DFT results

According to MACE-MPA-0 (machine-learned potential), wurtzite GaAs (shear strain of +6.75% between the [11-20] and [1-100] directions) has a strain energy per atom of 10.27 meV/atom and a shear stress σs of 2.056 GPa. According to r2SCAN, cubic perovskite BaTiO3 (biaxial ε∥ = +0.8%, (001) plane) has a strain energy per atom of 1.718 meV/atom and an average in-plane stress (tensile positive) of 2.661 GPa. At the Stillinger-Weber (force field) level, CdZnSeTe (space group #156) (biaxial ε∥ = +3%, (10-10) plane) shows a strain energy per atom of 15.34 meV/atom and an average in-plane stress (tensile positive) of 2.861 GPa. At the PET-OMat-S (machine-learned potential) level, AgCuTa2O6 (space group #155) (+0.5% strain applied along the [0001] axis) shows a strain energy per atom of 0.150 meV/atom and a uniaxial stress (tension positive) of 0.804 GPa. According to PET-MAD-S 1.6 (machine-learned potential), RuNiAl2 (space group P4/mmm) (+2% biaxial strain in the (110) plane) has a strain energy per atom of 11.56 meV/atom and an average in-plane stress (tensile positive) of 7.057 GPa. According to PET-MAD-S 1.6+D3(BJ) (machine-learned potential), LiYPCl (space group R3m) (+2.25% biaxial strain in the (0001) plane, other dimensions held) has a strain energy per atom of 7.833 meV/atom and an average in-plane stress (tensile positive) of 2.481 GPa. At the PBEsol level, Rb4HCl3 (space group #123) (under biaxial strain of -1.5% in the (100) plane, other dimensions fixed) shows a strain energy per atom of 2.277 meV/atom and an average in-plane stress (tensile positive) of -0.599 GPa. At the PET-OMat-S (machine-learned potential) level, Pt6GaPb (space group P4/mmm) (+1.5% biaxial strain in the (100) plane, other dimensions held) shows a strain energy per atom of 8.348 meV/atom and an average in-plane stress (tensile positive) of 5.157 GPa. At the PET-OMAD-S (machine-learned potential) level, LaLuAl2O6 (space group I-42m) (+3.6% uniaxial strain along [001], other dimensions held) shows a strain energy per atom of 12.86 meV/atom and a uniaxial stress (tension positive) of 10.55 GPa. At the LDA level, In2Ga2AlN5 (space group #160) (+2% strain applied along the [11-20] axis) shows a strain energy per atom of 3.842 meV/atom and a uniaxial stress (tension positive) of 6.045 GPa. At the SevenNet-0 (machine-learned potential) level, Sr2HfTiO6 (space group #38) (biaxial ε∥ = -1.6%, (010) plane) shows a strain energy per atom of 6.109 meV/atom and an average in-plane stress (tensile positive) of -4.677 GPa. According to PET-OMAD-S+D3(BJ) (machine-learned potential), Bi2Sb2Se3Te3 (space group Cm) (+3.38% shear strain between [001] and [010]) has a strain energy per atom of 2.347 meV/atom and a shear stress σs of 0.790 GPa. At the MACE-MPA-0 (machine-learned potential) level, Ni4GeSi3 (space group Pm) (-1% biaxial strain in the (001) plane) shows a strain energy per atom of 1.875 meV/atom and an average in-plane stress (tensile positive) of -2.447 GPa. At the MACE-MPA-0 (machine-learned potential) level, PtPd3Ge4 (space group #6) (under biaxial strain of -3% in the (001) plane, other dimensions fixed) shows a strain energy per atom of 27.98 meV/atom and an average in-plane stress (tensile positive) of -9.846 GPa. According to MEAM (force field), CrFeNi2 (space group #47) (biaxial ε∥ = +0.8%, (001) plane) has a strain energy per atom of 1.333 meV/atom and an average in-plane stress (tensile positive) of 2.306 GPa. At the PBEsol level, LaAgPb5 (space group #123) (biaxial ε∥ = +0.75%, (001) plane) (remark: doubtful) shows a strain energy per atom of 0.454 meV/atom. According to rigid-ion Morse (force field), SnSiGe2O8 (space group #10) (shear strain of +2.25% between the [001] and [010] directions) has a strain energy per atom of 2.132 meV/atom and a shear stress σs of 3.128 GPa. At the EAM (force field) level, CuAl5 (space group P-3m1) (-3% uniaxial strain along [0001]) shows a strain energy per atom of 3.609 meV/atom and a uniaxial stress (tension positive) of -2.413 GPa. At the PBE+D3(BJ) level, Ta2NbMoSe8 (space group Imm2) (+3.6% biaxial strain in the (010) plane) shows a strain energy per atom of 30.90 meV/atom and an average in-plane stress (tensile positive) of 6.369 GPa. At the optB88-vdW level, Ge2BiSb3Te8 (space group #160) (under biaxial strain of +1.5% in the (0001) plane, other dimensions fixed) shows a strain energy per atom of 4.108 meV/atom and an average in-plane stress (tensile positive) of 1.276 GPa. At the Stillinger-Weber (force field) level, CdHgSe2 (space group #115) (biaxial ε∥ = +0.5%, (001) plane) shows a strain energy per atom of 0.338 meV/atom and an average in-plane stress (tensile positive) of 0.385 GPa. According to MACE-MPA-0 (machine-learned potential), VFe2Co (space group #123) (uniaxial [100] strain of +1.5%, laterally clamped) has a strain energy per atom of 1.964 meV/atom and a uniaxial stress (tension positive) of 3.500 GPa. According to EDIP (force field), 4H-SiC (space group #186) (biaxial ε∥ = -1%, (11-20) plane) has a strain energy per atom of 3.192 meV/atom and an average in-plane stress (tensile positive) of -4.962 GPa. According to PET-OMAD-S (machine-learned potential), Li2TaNbO6 (space group #146) (-1% strain applied along the [0001] axis) has a strain energy per atom of 0.654 meV/atom and a uniaxial stress (tension positive) of -1.995 GPa. At the MACE-MPA-0 (machine-learned potential) level, Ag5CuSn2 (space group Pmm2) (+3% biaxial strain in the (001) plane) shows a strain energy per atom of 7.302 meV/atom and an average in-plane stress (tensile positive) of 2.005 GPa. According to PET-OMat-S+D3(BJ) (machine-learned potential), WMoS3Te (space group P3m1) (+1% biaxial strain in the (0001) plane) has a strain energy per atom of 2.685 meV/atom and an average in-plane stress (tensile positive) of 2.272 GPa. At the r2SCAN level, Al2PAs (space group #156) (+1% strain applied along the [11-20] axis) shows a strain energy per atom of 0.841 meV/atom and a uniaxial stress (tension positive) of 1.239 GPa. According to GFN1-xTB (tight binding), PtS2 (space group #164) (-0.5% strain applied along the [11-20] axis) has a strain energy per atom of -59.21 meV/atom and a uniaxial stress (tension positive) of 7.524 GPa. According to PET-OMat-S (machine-learned potential), zinc-blende ZnS (biaxial ε∥ = -1.5%, (110) plane) has a strain energy per atom of 3.867 meV/atom and an average in-plane stress (tensile positive) of -2.070 GPa. According to PBEsol, wurtzite GaSb (space group #186) (shear strain of +1.12% between the [1-100] and [11-20] directions) has a strain energy per atom of 0.316 meV/atom and a shear stress σs of 0.330 GPa. According to LDA, GeSi2O6 (space group C2) (+1.6% uniaxial strain along [100]) has a strain energy per atom of 0.602 meV/atom and a uniaxial stress (tension positive) of 1.018 GPa. At the MACE-MPA-0 (machine-learned potential) level, Na6O2BrI (space group #123) (biaxial ε∥ = -0.5%, (100) plane) shows a strain energy per atom of 0.218 meV/atom and an average in-plane stress (tensile positive) of -0.333 GPa.